Simulation summary

Crystal	Space group	Case	Method	Remark	Result
a free-standing (111) film of 5 cation layers cut from cubic P-43m HfO2	-	at -1.5% biaxial strain, bare, held to its symmetry	r2SCAN+rVV10	not checked against measurements; keeps its phase only while its symmetry is held	average bond distance in metal layer 1 counting from the positively polarised surface 2.166 Å; average bond distance in metal layer 2 counting from the positively polarised surface 2.159 Å; average bond distance in metal layer 3 counting from the positively polarised surface 2.159 Å; average bond distance in metal layer 4 counting from the positively polarised surface 2.156 Å; average bond distance in metal layer 5 counting from the positively polarised surface 2.162 Å
Ge–Ge bond scission by HF2⁻ in water for the germanium model cluster GeF3–GeH3	-	3 further explicit waters, etchant at 1 mol/L, an alternative to the lowest path found, associative path	ωB97M-V/C-PCM//B3LYP-D4	this method missed its lab check; rough, as a constrained structure stands in for a saddle; ωB97M-V's barriers for Ge and SiGe are far above those from measured etch rates	overall free-energy barrier ΔG‡ (25 °C, largest climb from the reactants or any earlier minimum) 132.2 kJ/mol
clean Cu(111) surface	-	surface Cu atom (bonded to 9 Cu, and to O of the adsorbate; level with the adsorbate-free surface's top heavy atom) beside reacted POCl3 (split into Cl2OP (on Cu) and Cl (on Cu)), coverage 1.14 per nm²	r2SCAN+rVV10	other products may be lower	min. Cu-Cu bond distance 2.46 Å; d_max(Cu–Cu) 2.61 Å; length of the Cu-O bond to the adsorbed species 2.07 Å
F-terminated α-Al2O3(0001) (10.2 F/nm²)	-	reaction Al* + 3 F* + 2 H(Me2amd)(g) → Al vacancy + AlF(Me2amd)2(g) + 2 HF(g) (Me2amd = N,N'-dimethylacetamidinate) at a top Al atom (originally bonded to 3 F and 3 O), in a rebuilt form of the surface, 1.37 nm² cell	RPBE//r2SCAN+rVV10	r2SCAN+rVV10 missed its lab check on which materials etch; the starting site has a lower form; the surface has many rebuilt forms, and lower ones may exist	energy change of the overall reaction per etched atom 3.38 eV
interstitial O in amorphous In-Ga oxide (In:Ga = 2:1)	-	charge -1, with O bonded to Ga at 1.84 Å, In at 2.12 Å, In at 2.14 Å	DFT (r2SCAN)	a learned potential made the glass	Bader charge of that O -1.17 e
CH3C(C)CHC(CH3)CHO* + O* → CH3C(C)CC(CH3)CHO* + OH* on Ru(10-11)	-	-	rev-vdW-DF2	this method missed its lab check	activation energy relative to the separately adsorbed reactants 1.88 eV
molecular O2 trapped interstitially in an amorphous In/Ga/Zn oxide, In:Ga:Zn = 5:1:6	-	at a site beside a void where it rests at charge 0 as a triplet O2 molecule, with O bonded to Zn at 2.33 Å, and O bonded to In at 2.56 Å, Fermi level at the conduction band minimum, against O2 gas	DFT (r2SCAN)	a learned potential made the glass; not checked against measurements, and a related check on crystals missed; without dispersion; one site in one model; includes a lasting rearrangement of the glass	energy required to form the defect in charge state -1 0.48 eV
star-C4 adsorbed on Ni-terminated δ-Ni2Si(100) (axes b < a < c)	-	star-C4: three bare carbon atoms around a fourth	rev-vdW-DF2	the surface itself rearranges	nearest surface Ni distance from adsorbate C 1.89 Å; nearest surface Si distance from adsorbate C 1.83 Å; longest C-C bond length in the adsorbate 1.54 Å
α-cristobalite SiO2(101) surface with a single-silanol density of 4.9 nm⁻²	-	reaction O-SiMe3* + ZrCp(NMe2)3 → O-Zr(C5H5)(NMe2)2* + SiMe3(NMe2) (inhibitor's displacement; following O-H* + SiMe3(NMe2) → O-SiMe3* + HNMe2; the grafted Si is bonded to one O of the surface), 1.63 nm² cell	r2SCAN+rVV10	not checked against measurements	energy of adsorption before reaction, with negative values for bound states -1.19 eV; overall reaction energy, from separated reactants to separated products -0.68 eV; reaction energy for the lowest-energy site found, between separated reactants and separated products -0.82 eV; E_rxn with the gaseous product still adsorbed, relative to the separated reactants 0.21 eV
gas-phase reaction TaO(OMe)3 → TaO(OMe)2 + OMe	-	-	PBE0-D3(BJ)	not checked against measurements	bond dissociation enthalpy at 298 K 458.0 kJ/mol; ΔS(298 K, 1 bar) for the reaction 185 J/(mol K)
a free-standing (100) film of 6 cation layers cut from polar orthorhombic (Pca21) Hf0.5Zr0.5O2	-	polar axis c, Hf and Zr in alternate planes, with 1 HCl taken up on each face per 26 Å² cell	one-shot HSE06 on r2SCAN+rVV10 orbitals and geometries	this method missed its lab check; sensitive to the arrangement of H; the k-mesh can miss a band edge	E_vac − E_VBM(bulk) at the positive polar surface 9.09 eV; bulk-referenced ionization potential of the negatively polarized surface 9.31 eV
L12 Pt3Ag	Pm-3m	-	PBEsol + Boltzmann transport	the same calculation in r2SCAN missed its lab check	electron mean free path at 295 K, ρλ/ρph 8.88 nm; λe (current-weighted, T = 295 K) 11.7 nm
the gas-phase dissociative ionization e⁻ + GaBr3(CO) → GaBr2(CO)⁺ + Br + 2 e⁻	-	-	B2GP-PLYP-D3(BJ)//ωB97X-D3(BJ)	not checked against measurements	reaction threshold energy from thermochemistry at 0 K 10.87 eV
elemental silicon	Fd-3m, cubic	ordered substitutional alloy with In occupying 1/16 of the Si sites, neutral Si15In cell of symmetry F-43m, in tension along [111], other stresses relaxed	DFT (PBEsol)	not checked against measurements; earlier instabilities weren't tested	theoretical tensile strength, taken at the first true-stress peak 16.7 GPa; engineering strain corresponding to the ideal tensile strength 17.5 %; relative change in theoretical tensile strength σth vs. the pure host -17.4 %
P42/nmc tetragonal Hf0.5Zr0.5O2 containing 9.38% yttrium and 9.38% phosphorus on the metal sites	-	stress-free, one quasi-random Hf13Zr13Y3P3O64 cell	DFT (PBEsol)	the same calculation in r2SCAN+rVV10 missed its lab check; the tetragonal cell is distorted, and is tetragonal only on average	mean strain-clamped static permittivity, electronic plus ionic 34.9; smallest principal static relative permittivity, strain-clamped 24.9; second-largest principal static permittivity at constant strain 32.1; highest principal static k value at fixed strain 47.6
a-InGaZnO4 (cooling rate 3 K/ps)	-	O atom (bonded to 1 In, 2 Ga and 1 Zn; 2.99 Å from the defect) at an O vacancy holding one H (charge +1; as H on metal; the missing O was bonded to 3 Ga; nearest metals Ga at 1.6 Å, Ga at 2.1 Å, Ga at 2.7 Å, Ga at 2.8 Å and In at 3.3 Å)	HSE06 on r2SCAN geometries	such values missed their lab check; a learned potential made the glass; includes a lasting rearrangement of the glass	¹⁷O quadrupole coupling constant (C_Q) -2.53 MHz